{"formula": "Ra2ZrO4", "sg": "P21/c", "xc": "HSE", "theoretical Eg^dir [eV]": 4.72, "density ρ [g/cc]": 6.95, "energy relative to competing phases [meV atom⁻¹]": 118}
{"formula": "MgAuScSiS4", "sg": "P3m1", "xc": "r2SCAN+rVV10", "volume per atom [Å³ per atom]": 20.4}
{"formula": "YZrMnB6", "sg": "Pbam", "case": "double counting: fixed, kelvin: 600", "xc": "PBEsol+DMFT at 600 K with a fixed double counting", "magnetic-ion contribution to the states at the poorer edge of the DMFT gap (0 if there is no gap or a wide band sets it) [%]": 0.00, "site-averaged persistent magnetic moment μ_Mn in DMFT [Bohr magnetons]": 0.30}
{"formula": "Pb3TiO4", "sg": "Pm", "xc": "r2SCAN+U+rVV10", "volume per atom [Å³ per atom]": 16.8}